* NaLiPaSe3 (P21/m): r2SCAN+rVV10 shifted to the HSE06 gap zero-frequency electronic refractive index 2.32, ε_∞ 5.38, refractive index at a wavelength of 589 nm 2.55, double refraction at long wavelengths 0.137, 589 nm birefringence 0.257, direct-transition absorption onset at α = 1 × 10⁴ cm⁻¹ 2.13 eV
* Cs2Sn2O3 (Pnma): r2SCAN+rVV10 shifted to the HSE06 gap zero-frequency electronic refractive index 1.96, ε_∞ 3.86, refractive index at a wavelength of 589 nm 2.06, double refraction at long wavelengths 0.064, 589 nm birefringence 0.087, ν_d 13
* AgPtAuF6 (P-31c): r2SCAN shifted to the HSE06 gap+SOC zero-frequency electronic refractive index 2.01, ε_∞ 4.06, refractive index at a wavelength of 589 nm 2.19, double refraction at long wavelengths 0.116, 589 nm birefringence 0.144, direct-transition absorption onset at α = 1 × 10⁴ cm⁻¹ 2.78 eV
* K2SrGeO4 (I-4): r2SCAN shifted to the HSE06 gap zero-frequency electronic refractive index 1.64, ε_∞ 2.67, refractive index at a wavelength of 589 nm 1.66, double refraction at long wavelengths 0.018, 589 nm birefringence 0.017, ν_d 43
* Ag3SeF (P21/c): r2SCAN shifted to the HSE06 gap zero-frequency electronic refractive index 2.97, ε_∞ 8.84, refractive index at a wavelength of 589 nm 3.39, double refraction at long wavelengths 0.255, 589 nm birefringence 0.577, direct-transition absorption onset at α = 1 × 10⁴ cm⁻¹ 0.82 eV
* NaLi2TaSe4 (P-42m): r2SCAN+rVV10 shifted to the HSE06 gap zero-frequency electronic refractive index 1.95, ε_∞ 3.78, refractive index at a wavelength of 589 nm 2.05, double refraction at long wavelengths 0.036, 589 nm birefringence 0.047, ν_d 12
* PbLa2Br2 (R-3m): r2SCAN+rVV10 shifted to the HSE06 gap zero-frequency electronic refractive index 3.47, ε_∞ 12.0, refractive index at a wavelength of 589 nm 2.79, double refraction at long wavelengths 0.815, 589 nm birefringence 1.503, direct-transition absorption onset at α = 1 × 10⁴ cm⁻¹ 0.83 eV
* CoNb2O6 (C2/m): r2SCAN+U shifted to the HSE06 gap zero-frequency electronic refractive index 2.16, ε_∞ 4.65, refractive index at a wavelength of 589 nm 2.22, double refraction at long wavelengths 0.181, 589 nm birefringence 0.199, ν_d 27
* Sr3LaZnRuO8 (Amm2): r2SCAN shifted to the HSE06 gap zero-frequency electronic refractive index 2.17, ε_∞ 4.71, refractive index at a wavelength of 589 nm 2.29, double refraction at long wavelengths 0.034, 589 nm birefringence 0.050, direct-transition absorption onset at α = 1 × 10⁴ cm⁻¹ 2.67 eV
* BiNiPuO6 (P-31c): r2SCAN+U shifted to the HSE06 gap zero-frequency electronic refractive index 2.64, ε_∞ 6.95, refractive index at a wavelength of 589 nm 3.32, double refraction at long wavelengths 0.019, 589 nm birefringence 0.192, direct-transition absorption onset at α = 1 × 10⁴ cm⁻¹ 2.06 eV
* Cs5TlBr6 (C2/m): r2SCAN+rVV10 shifted to the HSE06 gap zero-frequency electronic refractive index 1.70, ε_∞ 2.90, refractive index at a wavelength of 589 nm 1.74, double refraction at long wavelengths 0.001, 589 nm birefringence 0.001, ν_d 28
* KLiY2Cl8 (P2/m): r2SCAN+rVV10 shifted to the HSE06 gap zero-frequency electronic refractive index 1.70, ε_∞ 2.89, refractive index at a wavelength of 589 nm 1.73, double refraction at long wavelengths 0.065, 589 nm birefringence 0.072, ν_d 40
* ordered Na0.75Li0.25At (Cmmm): r2SCAN+rVV10 shifted to the HSE06 gap zero-frequency electronic refractive index 2.03, ε_∞ 4.10, refractive index at a wavelength of 589 nm 2.11, double refraction at long wavelengths 0.000, 589 nm birefringence 0.001, ν_d 17
* Sc2I2Cl (C2/m): r2SCAN+rVV10 shifted to the HSE06 gap zero-frequency electronic refractive index 2.69, ε_∞ 7.23, refractive index at a wavelength of 589 nm 2.04, double refraction at long wavelengths 0.237, 589 nm birefringence 0.497, direct-transition absorption onset at α = 1 × 10⁴ cm⁻¹ 1.37 eV
* Mg2VNi3Bi3 (Cc): r2SCAN shifted to the HSE06 gap zero-frequency electronic refractive index 7.00, ε_∞ 49.0, refractive index at a wavelength of 589 nm 3.28, double refraction at long wavelengths 0.070, 589 nm birefringence 0.348, direct-transition absorption onset at α = 1 × 10⁴ cm⁻¹ 0.30 eV
* RbH2PO2 (rubidium phosphinate) (Pnma): r2SCAN shifted to the HSE06 gap zero-frequency electronic refractive index 1.53, ε_∞ 2.35, refractive index at a wavelength of 589 nm 1.55, double refraction at long wavelengths 0.043, 589 nm birefringence 0.044, ν_d 60
* MnCr3(PO4)4 (Pm): r2SCAN+U shifted to the HSE06 gap zero-frequency electronic refractive index 1.85, ε_∞ 3.44, refractive index at a wavelength of 589 nm 1.90, double refraction at long wavelengths 0.094, 589 nm birefringence 0.108, ν_d 20
* Ra2La2Cu2Ti2O11 (P4/mmm): r2SCAN shifted to the HSE06 gap zero-frequency electronic refractive index 2.27, ε_∞ 5.14, refractive index at a wavelength of 589 nm 2.41, double refraction at long wavelengths 0.220, 589 nm birefringence 0.347, ν_d 9.0
* CsNpOsO6 (Imma): r2SCAN shifted to the HSE06 gap zero-frequency electronic refractive index 2.76, ε_∞ 7.60, refractive index at a wavelength of 589 nm 3.23, double refraction at long wavelengths 0.835, 589 nm birefringence 1.182, direct-transition absorption onset at α = 1 × 10⁴ cm⁻¹ 1.59 eV
* BaGdAgSeS2 (Cmcm): r2SCAN+rVV10 shifted to the HSE06 gap zero-frequency electronic refractive index 2.48, ε_∞ 6.14, refractive index at a wavelength of 589 nm 2.64, double refraction at long wavelengths 0.059, 589 nm birefringence 0.078, direct-transition absorption onset at α = 1 × 10⁴ cm⁻¹ 2.99 eV
* GeOSe (C2): r2SCAN+rVV10 shifted to the HSE06 gap zero-frequency electronic refractive index 2.15, ε_∞ 4.61, refractive index at a wavelength of 589 nm 2.25, double refraction at long wavelengths 0.465, 589 nm birefringence 0.558, ν_d 14
* C8H12Br4 (P21/c): r2SCAN+rVV10 shifted to the HSE06 gap zero-frequency electronic refractive index 1.75, ε_∞ 3.05, refractive index at a wavelength of 589 nm 1.77, double refraction at long wavelengths 0.070, 589 nm birefringence 0.076, ν_d 43
* C4H5CuN2S3 (P21/c): r2SCAN+rVV10 shifted to the HSE06 gap zero-frequency electronic refractive index 2.04, ε_∞ 4.14, refractive index at a wavelength of 589 nm 2.14, double refraction at long wavelengths 0.386, 589 nm birefringence 0.443, ν_d 11
* CuFeTeO6 (P42nm): r2SCAN+U shifted to the HSE06 gap zero-frequency electronic refractive index 2.66, ε_∞ 7.09, refractive index at a wavelength of 589 nm 3.03, double refraction at long wavelengths 0.069, 589 nm birefringence 0.536, direct-transition absorption onset at α = 1 × 10⁴ cm⁻¹ 1.78 eV